compound & method & result \\
\hline
PtS(101) (P4$_2$/mmc) with a SrF$_2$(111) (Fm-3m) overlayer, coincidence cell 2 & r2SCAN+rVV10 with HSE06 band edges & hole barrier from the film into the substrate -4.42 eV; electron barrier from the substrate into the film 3.08 eV \\
In2Se3-down on GaS & r2SCAN+rVV10 & interfacial binding energy (E$_b$) 11.9 meV/Å^2; interlayer distance d 3.54 angstrom; interface dipole energy 0.0276 eV \\